Q: What does r2SCAN on HSE06 geometries give for a Si dopant on a N site in wurtzite gallium nitride (space group P63mc) (charge 0, spin 1/2, about C1 symmetry, nucleus: Ga with 3 N at 1.95 Å and 1 Si at 2.22 Å, 2.22 Å from the atom with the most spin)?
A: The ⁶⁹Ga quadrupolar coupling constant C_Q is -17.8 MHz and the integrated spin magnetization in the atom's Voronoi volume is -0.001 electrons.

Task: estimate the DD-PBE0 on HSE06 geometries result for a Ga vacancy in beta-gallium oxide (space group C2/m) (charge 0, spin 1/2, on the Ga site with 4 O at a mean 1.84 Å, about C1 symmetry, nucleus: Ga with 6 O at 1.92 to 2.20 Å, 2.2 Å from the atom with the most spin) (remark: this charge is never the stable one; the sign means little, as η is near 1).
Answer: ⁶⁹Ga quadrupolar coupling constant C_Q -19.9 MHz

Q: What does DD-PBE0 on HSE06 geometries give for a complex of a H interstitial and a Li dopant on a Zn site in IGZO (space group P2/m) (Ga and Zn ordered in rows, charge +1, spin 1/2, about C1 symmetry, nucleus: Ga with 5 O at 1.85 to 2.10 Å, 1.98 Å from the atom with the most spin)?
A: The ⁶⁹Ga quadrupolar coupling constant C_Q is 23.9 MHz and the integrated spin magnetization in the atom's Voronoi volume is -0.010 electrons.